## hexagonal AgLuSi (P-62m), r2SCAN structure
r2SCAN meta-GGA results
ballistic conductance per area (across the (0001) plane): 0.122 ×10¹⁵ S/m²
ballistic conductance per area (across the (10-10) plane): 0.0750 ×10¹⁵ S/m²
ballistic conductance per area (across the (11-20) plane): 0.0733 ×10¹⁵ S/m²
ballistic conductance per area (across the (10-11) plane): 0.114 ×10¹⁵ S/m²

## w-GaN:Sc with Sc at 25% of cation sites, (0001) film at +2% biaxial strain, one quasi-random Ga36Sc12N48 cell, uniform polarization reversal through the layered hexagonal structure
r2SCAN meta-GGA results
remark: the same calculation in r2SCAN+rVV10 missed its lab check; real films switch at far lower fields
intrinsic coercive field from the path's steepest slope (forward): 23.9 MV/cm
intrinsic coercive field from the path's steepest slope (backward): 23.9 MV/cm

## V_Si near the HfO2/Si(001) interface, 3.1 Å into the Si from interface 1, the upper (001) face of Si against HfO2, at a site bonded to 4 Si
TASK results
remark: one site in one model; includes a wider rearrangement of the stack; the carrier is trapped on other atoms nearby; not converged with the cell's size; the same calculation in HSE06 missed its lab check
transition level above valence band of Si (+2/+1): 0.49 eV

## a-SiO2 (4.1 OH/nm²), reaction O-H* + HfCp2Cl2 → O-Hf(C5H5)2Cl* + HCl (HfCp2Cl2 = dichlorobis(cyclopentadienyl)hafnium) at a full inhibitor layer of acetic acid (bound by AcOH + OH* → C2H3O2* + H2O; 3.4 per nm²), 1.45 nm² cell
r²SCAN+rVV10 results
remark: a spectator ligand has slipped on or left its metal; an unconfirmed saddle; one patch of a glass that a learned potential made; the slab has a lower form
Bader charge of the reacting O atom at the transition state: -1.54 e
Bader charge of the reacting H atom at the transition state: 0.34 e
Bader charge of the reacting Hf atom at the transition state: 2.40 e
Bader charge of the reacting Cl atom at the transition state: -0.34 e

## a-HfO2 (6.7 OH/nm²), reaction C3H9OSi* + H* → C3H10OSi at a full inhibitor layer of methoxytrimethylsilane (bound by SiMe3(OMe) + H* → SiC3H9* + CH4O; 2.5 per nm²), 1.19 nm² cell
HSE06-D3(BJ)//r²SCAN+rVV10 results
remark: r2SCAN+rVV10 missed its lab check on layers' densities and losses; one patch of a glass that a learned potential made
activation barrier: 0.79 eV
reaction energy (to the adsorbed products): 0.78 eV
reaction energy (to the separated products): 2.31 eV
desorption energy of the gaseous product: 1.53 eV

## neutral Ga atom interacting with a neutral Zr atom in vacuum, lowest electronic state found, classical scattering by the repulsive part of the potential, Ga striking Zr at rest, by laboratory energy
scalar-relativistic r²SCAN results
remark: not checked against measurements
nuclear stopping cross section (at 176 eV): 369 eV Å²
nuclear stopping cross section (at 529 eV): 677 eV Å²
nuclear stopping cross section (at 1764 eV): 1230 eV Å²
nuclear stopping cross section (at 5293 eV): 1980 eV Å²

## gas-phase reaction Sr(OMe)2 → Sr(OMe) + OMe
PBE0-D3(BJ) results
remark: not checked against measurements
bond dissociation enthalpy at 298 K: 353.5 kJ/mol
reaction entropy at 298 K and 1 bar: 124 J/(mol K)

## dissociation of adsorbed Ti(C2H4)(CH3)Cl2 into adsorbed Ti(CH3)Cl2 and C2H4 on the Al-terminated Al3Ti(110) surface
r²SCAN+rVV10//rev-vdW-DF2 results
remark: this method puts whole depositions too far uphill; may include the slab's own magnetism
reaction energy (each species adsorbed separately): 0.43 eV

## pristine Ru(0001), tricarbonyl(1,3-cyclohexadiene)ruthenium adsorbed on a full inhibitor layer of acetic acid (bound by AcOH → C2H3O2* + ½ H2; 7.6 per nm²), less one molecule per cell,, 1.57 nm² cell, gas at 10 Pa
transition-state theory on r²SCAN+rVV10 results
remark: not checked against measurements; with estimated vibrations
log10 of the equilibrium fractional coverage by the intact molecule, ignoring reactions (250 °C): -9.9

## H-terminated Si0.5Ge0.5(100)-(2×1) (one H per dimer atom), band of the symmetric C-H stretch of CH3 bonded to N (6 modes per cell) at the reacting site after the step Si-H* + Hf(NMe2)4 → Si-Hf(NMe2)3* + HNMe2, 1.2 nm² cell
DFT (PBEsol) results
remark: not checked against measurements; one random arrangement of the alloy; the product may have lower forms; rough, from few k-points
infrared intensity (per cell, summed over both in-plane directions): 490 km/mol

## H_i in a-In-Ga-Zn-O (In:Ga:Zn = 1:1:4), 156-atom sample no. 2
HSE06 + transition-state theory with r²SCAN prefactors results
remark: a learned potential made the glass; the activation energy is too high, to judge by measurements
activation energy of the defect's diffusivity (charge +1, 100 to 400 °C): 1.27 eV
log10 of the diffusivity's Arrhenius prefactor in cm²/s (charge +1, 100 to 400 °C): -1.0

## Ge in place of one Si atom 4.5 Å below the Si-terminated IrSi(011) surface, axes b < a < c
rev-vdW-DF2 results
height of Ge above the clean surface's top atoms: -4.47 Å
displacement of Ge from the lattice site: 0.24 Å
distance from Ge to the nearest Ir: 2.47 Å
distance from Ge to the nearest Si: 2.79 Å
Bader charge of Ge: 0.56 e
largest displacement of a host atom: 0.32 Å

## the gas-phase protolysis Pt(CH3)3Cp + HCl → Pt(CH3)2CpCl + CH4
ωB97X-D3(BJ) results
Pt-Cl distance (new bond in the first product): 2.31 Å
Pt-Cl Mayer bond order (new bond in the first product): 0.82
Hirshfeld charge on the Pt in the first product: 0.49 e
H-C distance (new bond in the second product): 1.10 Å
H-C Mayer bond order (new bond in the second product): 1.00

## low-density amorphous InGaZnO4 (5.24 g/cm³), O atom (bonded to 1 Ga and 3 Zn at 1.79 to 2.09 Å), defect-free, quenched sample 8
LAK on r²SCAN geometries results
remark: such values missed their lab check; a learned potential made the glass
quadrupole coupling C_Q of ¹⁷O: -2.93 MHz

## CrB-type AlHf (Cmcm)
rev-vdW-DF2 results
harmonic enthalpy of formation at 298 K: -0.397 eV/atom

## gaseous YO(OH), name: hydroxooxoyttrium
CCSD(T)//ωB97X-D3(BJ) results
remark: not checked against measurements
vertical ionization energy: 8.74 eV
adiabatic ionization energy: 8.18 eV
vertical electron affinity: 0.99 eV
adiabatic electron affinity: 1.09 eV
anion vertical detachment energy: 1.12 eV

## zinc-blende GaAs (F-43m), Se on As's site, charge +1, no free-carrier scattering, 1e20 defects/cm³, 300 K, relaxation-time approximation
PBEsol (partly with r²SCAN force constants) + T-matrix and Boltzmann transport results
remark: the same calculation in r2SCAN missed its lab check on dopants that give free carriers; the defect's scattering is probably a little low
phonon frequency (below which 50% of the heat is carried): 1.5 THz
phonon mean free path (below which 50% of the heat is carried): 230 nm

## SiH3SiH2 on Co/Si-terminated CoSi(100) in the presence of preadsorbed silicon (12.8 × 10¹⁴ atoms/cm²), 1.17 nm² cell
rev-vdW-DF2 results
shortest bond from adsorbate Si to surface Si: 2.36 Å
Si-H bond length within the adsorbate: 1.50 Å
Si-Si bond length within the adsorbate: 2.35 Å

## ceria (CeO2) (Fm-3m), interstitial W
HSE06 hybrid DFT results
remark: a lower state may be missing; spin-orbit coupling matters here, and is left out; less sure for a partly filled d or f shell; r2SCAN misplaces the host's 4f levels; an unsure finite-size correction; the host's gap may be too narrow; this method missed its lab check
transition level above valence band (+6/+4): 1.83 eV
transition level below conduction band (+6/+4): 1.79 eV

## neutral Si atom interacting with a neutral Co atom in vacuum, lowest electronic state found, the interaction energy over the bare nuclei's repulsion
scalar-relativistic r²SCAN results
remark: not checked against measurements
screening function (0.5 Å apart): 0.0689
screening function (0.6 Å apart): 0.0477
screening function (0.7 Å apart): 0.0332

## the reaction AlH3(N(CH3)3)* → AlH2(N(CH3)3)* + H* on W(110)
harmonic transition-state theory on rev-vdW-DF2 results
remark: this method missed its lab check on barriers; it probably has a faster way to split
log10 of the forward rate constant in s⁻¹ (200 °C): 12.4
log10 of the forward rate constant in s⁻¹ (300 °C): 12.6
log10 of the forward rate constant in s⁻¹ (400 °C): 12.7
log10 of the backward rate constant in s⁻¹ (300 °C, per site at unit coverages): 11.2
log10 of the reaction probability per collision from the gas (300 °C): 0.0

## SiH2I2* -> SiH2I* + I* on δ-Ni2Si(100) with Ni termination, in the b < a < c setting
optB88-vdW//rev-vdW-DF2 results
remark: the same calculation in rev-vdW-DF2 missed its lab check; an adsorbate has partly split; it probably has a faster way to split
activation barrier from the adsorbed reactant: 0.27 eV

## the aqueous equilibrium [Ru(HO2)(OH)3(H2O)2] ⇌ [Ru(HO2)(OH)4(H2O)]⁻ + H⁺, ligand, in any protonation state: peroxide
ωB97M-V/SMD//B3LYP-D4 with 12 explicit outer waters results
remark: this method missed its lab check; the method's mean absolute error on like measurements is 1.6 log units
pKa at 25 °C: 6.0
standard Gibbs energy of reaction at 25 °C: 34.3 kJ/mol

## diamond-cubic Ge (Fd-3m), interstitial C, net spin 1 μB at charge +1 and 0 μB at charge 0
HISS results
remark: the spin is unsure; such barriers missed their lab check, and real ones can be far lower
classical capture barrier from the configuration-coordinate curves (electron capture at charge +1): 0.62 eV
Marcus capture barrier (electron capture at charge +1): 0.27 eV
classical capture barrier from the configuration-coordinate curves (hole capture at charge 0): 0.22 eV
Marcus capture barrier (hole capture at charge 0): 0.24 eV